First-principles data

Calculations on TaW7 (R-3m, No. 166) with r2SCAN yield a mean Bader basin volume (Ta) of 14.1 Å³ and a mean Bader basin volume (W) of 16.4 Å³.

With r2SCAN+rVV10, we obtain for RbK2TeF (P4/mmm, No. 123) a nearest neighbours (K–F) of 2.64 Å, a nearest neighbours (Rb–F) of 2.69 Å and a nearest neighbours (Rb–Te) of 3.73 Å.

Calculations on Rb2TeI4Br2 (C2/m, No. 12) with r2SCAN + SOC yield a valence spin splitting of 0.00 meV, a valence spin splitting coefficient α of 0.00 eV Å, a conduction spin splitting of 0.00 meV and a conduction spin splitting coefficient α of 0.00 eV Å.

Calculations on Ag7Zn2Ga3 (P2/m, No. 10) with r2SCAN yield a permittivity at 633 nm (ε1) of -24 and a permittivity at 633 nm (ε2) of 15.

With r2SCAN, we obtain for TaNbS (P4/nmm) a volume of 17.3 Å³/atom.

With r2SCAN, we obtain for CaPdIrO6 (P-31c, No. 163) a nearest neighbours (Ir–O) of 1.93 Å, a nearest neighbours (Pd–O) of 1.99 Å and a nearest neighbours (Ca–O) of 2.36 Å.

Calculations on VCl5 (P-1) with r2SCAN+rVV10 yield a distance to the next valence band of 0.00 eV.

With r2SCAN, we obtain for La2PtCuGe2 (P-6m2, No. 187) a plasma frequency of 3.04 eV, a rms Fermi velocity of 4.19 ×10⁵ m/s, a resistivity times mean free path of 26.0 ×10⁻¹⁶ Ω m², a lowest plasma frequency of 0.89 eV, a highest plasma frequency of 3.67 eV and a resistivity times mean free path along best axis of 18.3 ×10⁻¹⁶ Ω m².